Calculated properties

(100) Tl₃Pd₅ surface (C2/c) by r2SCAN meta-GGA => surface energy 0.97 J/m2
CoMgGe (P4/nmm) by r2SCAN meta-GGA (remark: the magnetic order is undecided) => net magnetic moment 0.00 μB/atom
AlRe₂Mg (P4mm) by r2SCAN meta-GGA => net magnetic moment 0.00 μB/atom
Mo₂W₃₂N₃₅ (Cmmm) by r2SCAN meta-GGA => volume 11.5 Å³/atom
barium hexafluoronickelate(IV) (R3̄m) by r²SCAN+U => volume 13.5 Å³/atom
Ag3SBr (Cmcm), (100) surface by r2SCAN meta-GGA => surface energy 0.12 J/m2
AlIr2O6 (Pbcn) by r2SCAN meta-GGA => formation energy -1.46 eV/atom
Mo₆Mg₃As₂Se₆ (R3̄) by r2SCAN meta-GGA => net magnetic moment 0.00 μB/atom
Gd₃NTe₃ (Pnma) by r²SCAN+rVV10 => shear modulus 26 GPa, Young's modulus 68 GPa
SnMo2O8 (P-31c) by r²SCAN+rVV10 => volume 14.8 Å³/atom
Hf4TaC5 (R-3m) by DFT (PBEsol) => formation energy -0.95 eV/atom
Co14Ni (P42/mnm) by r2SCAN meta-GGA => formation energy 0.06 eV/atom
BiNaSe₂ (P4₁2₁2) by HSE06 with spin-orbit coupling => calculated band gap 0.93 eV
(100) CuBS₂ surface (P4₁2₁2) by r²SCAN+rVV10 => ionization energy 5.30 eV
(111̄) lead(II) oxide surface (C2/c) by r2SCAN meta-GGA => ionization energy 5.10 eV
BiOS (I4/mmm), interstitial H by the study of a defect (r²SCAN+rVV10, against HSE06's band edges) => defect's formation energy in mid-gap, under the growth that favours it 1.16 eV